rev-vdW-DF2 run on KSi in P3m1, no. 156 finished: density of states within about 0.2 eV of the Fermi level = 0.373 states/eV per atom, mean Fermi velocity = 3.422 10⁵ m/s
r²SCAN run on NaBaTi₂O₆ in P4/mmm, no. 123 finished: density of states within about 0.2 eV of the Fermi level = 0.494 states/eV per atom
HSE06 run on LaNiAs in I4₁md, no. 109 finished: density of states within about 0.2 eV of the Fermi level = 0.245 states/eV per atom, shear modulus (Hill average) = 48.71 GPa, Young's modulus (Hill average) = 126.3 GPa, elastic constant C11 = 180.3 GPa, elastic constant C12 = 58.15 GPa, elastic constant C13 = 66.02 GPa
HSE06 run on MgMoPt₆ in P4/mmm, no. 123 finished: density of states within about 0.2 eV of the Fermi level = 0.438 states/eV per atom
HSE06 run on Ga₂BN₂Sb in Cm, no. 8 finished: density of states within about 0.2 eV of the Fermi level = 0.156 states/eV per atom
r²SCAN run on MnMo₄ in R3̄m, no. 166 (remark: not the ground state) finished: density of states within about 0.2 eV of the Fermi level = 0.815 states/eV per atom, spin polarisation near the Fermi level = 41.82 %, largest spin moment on one atom = 3.435 μB
LDA run on Au₂NiGa in P4/mmm, no. 123 finished: density of states within about 0.2 eV of the Fermi level = 0.481 states/eV per atom, mean Fermi velocity = 5.015 10⁵ m/s
LDA run on La₂Ir₂Ni in Immm, no. 71 finished: density of states within about 0.2 eV of the Fermi level = 0.512 states/eV per atom